Computed values

| compound | symmetry | system | theory | remark | result |
|---|---|---|---|---|---|
| cubic In2O3 | - | carbon–carbon complex (C_O–C_O), charge +2, C2 symmetry, local vibrational mode: the only one, mainly a stretch of C-C | PBEsol at r²SCAN's lattice | its lab check passed, but had no case like this | harmonic vibrational frequency 1819 cm⁻¹ |
| quartz (SiO2) | P3221, No. 154 | antimony-for-silicon substitution (Sb_Si), most stable configuration of each charge state | DD-r²SCAN | not checked against measurements | min eig(Pij), elastic dipole tensor, q = -1, EF − E_VBM = 0 (positive for expansion) 0.3 eV; intermediate principal double-force moment of the defect (elastic dipole, positive = expansive), charge -1, Fermi level at the top of the valence band 2.1 eV; maximum eigenvalue of the elastic dipole tensor Pij for q = -1 and EF = E_VBM (positive = expansive) 19.7 eV |
| diamond cubic Si | Fd-3m, No. 227 | boron–copper complex (B_Si–Cu_i), most stable configuration of each charge state | DD-r²SCAN | - | lowest eigenvalue of the elastic dipole tensor in charge state 0 (positive for lattice expansion) -7.4 eV; second-largest principal component of the elastic dipole tensor for charge state 0 (positive if the defect expands the lattice) -6.2 eV; P1 in the 0 charge state (elastic dipole principal values ordered P1 ≥ P2 ≥ P3, positive for dilatation of the crystal) -6.2 eV |
| ZrO2:Mg (Pca2₁, 3.12% cation-site substitution, 1.56% of O sites vacant for charge balance) | - | (001) thin film under 0% biaxial strain, one quasirandom Zr31MgO63 supercell | r²SCAN+rVV10 | - | Z*(Mg), mean 2.28 e; Z*(Zr), mean 5.34 e; Z*(O), mean -2.66 e |
| β-Si3N4 | - | boron–carbon complex (B_Si–C_Si), charge 0, C1 symmetry, atom: the defect's B, with 4 N as neighbours | r²SCAN | - | highest single-atom vibrational wavenumber with all other atoms frozen 802 cm⁻¹; Einstein-oscillator wavenumber ν̃_E for one atom vibrating along its second-stiffest axis in an otherwise rigid lattice 728 cm⁻¹; Einstein wavenumber along the softest principal axis (all other atoms fixed) 543 cm⁻¹ |
| amorphous indium gallium zinc oxide with an atomic ratio of In:Ga:Zn = 3:1:2 | - | O atom (bonded to 2 In and 1 Ga at 1.84 to 2.14 Å), pristine, quenched model 2 | r²SCAN | such values missed their lab check; a learned potential made the glass | NQCC C_Q for ¹⁷O 5.08 MHz; asymmetry parameter η of the electric field gradient tensor 0.30 |
| gaseous V(NH2)3⁻ | - | quartet, anion of: triamidovanadium | ωB97X-D3(BJ) | - | r(V-N) (center to ligand) 1.984 Å; N–V–N angle 120 ° |
| dangling bond on a silicon atom with two Si and one O nearest neighbors, in the vicinity of the HfSiO4/Si(001) interface | - | 0.6 Å from the bottom HfSiO4/Si(001) interface (interface 2), on the Si side | HISS | one site in one model; the same calculation in HSE06 failed its lab check | Et − Ev (+1/0), Si 0.48 eV |
| gas-phase reaction SiMe3(NMe2) → SiMe3 + NMe2 | - | - | a collision-limit estimate on r²SCAN-D4//PBE0-D3(BJ) | not checked against measurements | maximum possible log10 k∞ at 200 °C, k∞ in s⁻¹ -20.2; maximum possible log10 k∞ at 300 °C, k∞ in s⁻¹ -13.3; maximum possible log10 k∞ at 400 °C, k∞ in s⁻¹ -8.5 |
| interstitial H in amorphous In-Zn oxide (In:Zn = 5:1) | - | mean over sites | r²SCAN | a learned potential made the glass; not checked against measurements; some of its traps are shallow in r2SCAN, and may ionise in a larger cell | energy difference at charge -1 (hydroxyl next to two trapped electrons minus hydride) -0.51 eV |
| aqueous reaction H3PO4 + [BF2(OH)(OSiH3)]⁻ → [P(O)(OH)2(OBF2(OH))]⁻ + SiH3(OH) | - | 1 M undissociated species in pure water, implicit solvent only | ωB97M-V/SMD//B3LYP-D4 | checked against only a few measurements | Gibbs free energy of reaction at 25 °C -21.6 kJ mol⁻¹; ΔE_elec of reaction -29.3 kJ mol⁻¹ |
| clean W(110) surface | - | surface W atom (bonded to H and 10 W, and to C and Hf of the adsorbate; 0.1 Å above the adsorbate-free surface's top heavy atom) beside reacted HfCp2Cl2 (split into C10H9ClHf (on W), H (on W) and Cl (on W)), at a coverage of 0.88/nm² | r²SCAN on r²SCAN+rVV10 geometries | other products may be lower | ground-state QTAIM charge of W 0.25 e; q_Bader(W) with the core hole (hole charge included) -0.34 e |
| the gas-phase dissociative electron attachment e⁻ + Al(EtCp) → Al⁻ + EtCp | - | - | r²SCAN-D4//ωB97X-D3(BJ) | not checked against measurements | thermochemical threshold Eth(0 K) 3.22 eV |
| amorphous In-Ga-Zn oxide (In:Ga:Zn = 4:1:1) | - | O atom (bonded to 3 In at 2.05 to 2.15 Å), defect-free, quenched sample 2 | HSE06 on r²SCAN geometries | such values missed their lab check; a learned potential made the glass | NQCC C_Q for ¹⁷O 5.42 MHz |
| isolated Li⁰–Sb⁰ atom pair | - | positive sign corresponds to δ+ on Sb, lowest electronic state obtained | scalar-relativistic r²SCAN | - | μ at 1.4 Å separation -1.61 D; μ at 1.5 Å separation -1.82 D; μ at 1.6 Å separation -3.34 D; μ at 1.8 Å separation -3.96 D; μ at 2 Å separation -5.46 D; μ at 2.2 Å separation -5.85 D |
| Cu2O(100) with 5.6 bridging OH/nm² (model of native copper oxide) | - | bis(ethylcyclopentadienyl)ruthenium adsorbed on a full inhibitor layer of acetic acid (bound by AcOH + OH* → C2H3O2* + H2O; 5.6 per nm²), 1.43 nm² of surface per supercell | transition-state theory on HSE06-D3(BJ)//r²SCAN+rVV10 | not checked against measurements; with estimated vibrations | log10 of the molecular desorption rate constant in s⁻¹ at 150 °C 11.8 |
| the 180° domain wall on (100) in polar orthorhombic (Pca21) HfO2 | - | with the tetragonal pattern kept and the polar layers shifted by half a cell, strained across the polar axis by 0% along a and +1.5% along b | LDA on r²SCAN+rVV10 geometries | not checked against measurements | domain wall energy 487.6 mJ/m²; barrier for the whole wall to move one step, with oxygen staying in its cation tetrahedron 21.6 mJ/m² |
| elementary step CH3C(N)NC(CH2)CHO* + O* → CH3C(N)NC(CH2)CO* + OH* on Cu(111) | - | - | rev-vdW-DF2 | - | d(C–H) at the transition state for the bond being cleaved 1.36 Å; dTS(H-O), forming bond 1.30 Å; absolute value of the transition-state imaginary frequency, frozen slab 1410 cm⁻¹; q_Bader(ads) at the TS -1.92 e; ZPE correction to Ea,fwd -0.14 eV |
| the gas-phase reaction cyclo[C(CH(CH3)2)CH2CH2C(CH3)CHCH] → cyclo[C(CH(CH3)2)CHCH2C(CH3)CHCH] + H | - | - | rev-vdW-DF2//PBE0-D3(BJ) | not checked against measurements | 298 K enthalpy of reaction 304.9 kJ mol⁻¹ |
| clean Ir(111) surface | - | reaction H2 → H* + H*, 1.02 nm² periodic slab, gas held at 10 Pa | transition-state theory on optB88-vdW//r²SCAN+rVV10 | r2SCAN+rVV10 missed its lab check on barriers; no saddle was found | log10 γ (γ = reaction probability per collision) at 250 °C 0.0 |
| a-Ga-Zn-O (cation ratio Ga:Zn = 1:2) | - | Ga atom (bonded to 4 O; 3.80 Å from the defect) (the higher in shift of 2 such) at an O vacancy holding one H (charge -1; as H on metal; the missing O was bonded to 4 Zn; nearest metals Zn at 1.6 Å, Zn at 1.8 Å, Zn at 1.9 Å, Zn at 2.1 Å and Zn at 2.9 Å) | r²SCAN | not checked against measurements; a learned potential made the glass; it may ionize in a larger cell; metals trap two of the electrons, and in HSE06 such forms are almost never as stable as charge +1; without the cell's charged background, about 0.2 eV higher per unit of positive charge; with the core hole its sign may differ | Ga 1s binding energy shift in the initial-state approximation, relative to the Ga mean in the pristine film -0.75 eV; initial-state gallium 1s core-electron binding energy minus that of the same atom without the defect -0.33 eV |
| amorphous Y2Si2O7 | - | reaction Si-O + H2O → Si-OH + H-O of one molecule with one Si-O bond, at one 1.66 Å bond picked as typical, with the attacked Si bonded to 4 O, and the leaving O to 1 Si and 2 Y at angles of 99° and 126° to the bond | r²SCAN on r²SCAN+rVV10 geometries | the same calculation in r2SCAN+rVV10 missed its lab check on reaction energies; a learned potential made the glass; other bonds change too; the search is unsure in glasses with a metal | reaction energy relative to the gas-phase molecule and the pristine glass (negative = exothermic) 0.91 eV |
| Hf0.5Zr0.5O2:Sc (Pca2₁, 6.25% cation-site substitution, 1.56% of O sites vacant for charge balance) | - | (001) thin film under +1% biaxial strain, one quasirandom Hf15Zr15Sc2O63 supercell | GGA-PBEsol | not checked against measurements | average clamped static dielectric constant 25.0; static dielectric constant normal to the film at fixed strain 25.9; orientationally averaged ε∞ 5.27; static dielectric tensor component ε11 at fixed strain, with 1 along the long axis a 21.8; ε22(0), electronic plus ionic, at fixed strain 27.4; εc at fixed strain (static, polar axis) 25.9 |
| ScAg4 | I4/m, No. 87 | structure optimized with r2SCAN | LAK + Boltzmann transport with a constant relaxation time | the same calculation in r2SCAN missed its lab check on Hall coefficients for a constant mean free path; a component's sign depends on the scattering that is assumed | ordinary Hall coefficient R0 at 295 K in a weak field parallel to a (negative for electron-like carriers) 1.11 ×10⁻¹⁰ m³/C; ordinary Hall resistivity per unit field ρH/B at 295 K for weak B along c (negative for electron-like conduction) -0.742 ×10⁻¹⁰ m³/C; direction-averaged initial slope dρ_H/dB of the ordinary Hall resistivity at 295 K (negative if electron-like) 0.495 ×10⁻¹⁰ m³/C |
| dissociation of adsorbed SiFI into SiF* and I* on Si-terminated CoSi2(111) | - | - | r²SCAN+rVV10//rev-vdW-DF2 | the same calculation in rev-vdW-DF2 missed its lab check | barrier height from the adsorbed reactant to the transition state 0.30 eV |
| rutile TiO2 with 2 Al for Ti and 1 O vacancy in 24 formula units | - | lowest arrangement found, stress-free, space group Amm2, the ideal rutile cell's axes a ≤ b, single domain at 0 K and fixed strain | r²SCAN+rVV10 with PBEsol's Born charges and ε∞ | this method missed its lab check; functionals disagree over twofold along one direction; functionals disagree on whether it's polar; the cell is polar, so this may be a frozen ferroelectric's response; undoped rutile TiO2 comes out much too soft | directionally averaged static relative permittivity εr 219; zero-frequency relative permittivity along a 128; static dielectric constant along b 128; static dielectric tensor component εcc 399 |
| RuSi | Pm-3m, No. 221 | diffusion of interstitial fluorine | r²SCAN | not checked against measurements | classical energy barrier to three-dimensional migration (no ZPE) 0.75 eV; migration energy for three-dimensional diffusion including zero-point energy 0.72 eV |
| TiO2 (rutile) | - | (111) layer locked in plane to the RuO2 lattice, C2/m space group, parent rutile cell with b ≥ a | r²SCAN+rVV10 | this method missed its lab check; r2SCAN+rVV10 missed a lab check of how strain shifts anatase's soft mode; undoped rutile TiO2 comes out much too soft | ω_soft (E ∥ a) 127 cm⁻¹; b-axis soft-mode frequency 127 cm⁻¹; c-axis soft-mode frequency 63 cm⁻¹; soft-mode fraction of the ionic dielectric tensor component ε_ion,aa 0.64; fractional soft-mode contribution to ε_ion along b 0.64; soft-mode dielectric strength normalised to the sum over all polar phonons (E ∥ c) 0.69 |
| organosilicate glass (SiCOH) with CH2 as a quarter of its bridges (modelled as Si32C16O48H32) | - | reaction Si-O + H2O → Si-OH + H-O of one molecule with one Si-O bond, at one 1.63 Å bond picked as typical, with the attacked Si bonded to 4 O, and the leaving O to 2 Si at an angle of 144° to the bond, in the product | r²SCAN+rVV10 | the glass is a bond-switching model | net charge on the attacked Si by Bader partitioning 3.26 e; net Bader charge on the departing O -1.44 e; atoms-in-molecules (AIM) net charge of the molecule's oxygen -1.49 e; net Bader charge on the transferring H 0.63 e |
| (Gd,Si):ZrO2, tetragonal P42/nmc, 6.25% Gd plus 3.12% Si cation-site substitution with compensating vacancies on 1.56% of O sites | - | zero external stress, random alloy modelled by one Zr29Gd2SiO63 SQS | DFT-LDA | the same calculation in r2SCAN+rVV10 missed its lab check | average clamped static dielectric constant 32.5; smallest principal component of the clamped static dielectric tensor 23.9; intermediate principal value of the clamped static dielectric tensor 35.5; highest principal component of the static clamped-strain permittivity 38.1 |
| the gas-phase reaction Ag(NEtMe) → Ag(NHMe) + C2H4 | - | - | CCSD(T)//PBE0-D3(BJ) | not checked against measurements | molar enthalpy of reaction, Δ_rH_m, at 298 K 82.8 kJ mol⁻¹ |
| Ge(100) slab with F surface coverage of 3.1 atoms per square nanometre, built from the bare p(2×2) surface with buckled dimers | - | reaction HF(g) → F(surface) + 1/2 H2(g), periodic surface cell, 1.28 nm² in area | RPBE//r²SCAN+rVV10 | r2SCAN+rVV10 missed its lab check on metals | mean reaction energy between zero coverage and this coverage -0.64 eV |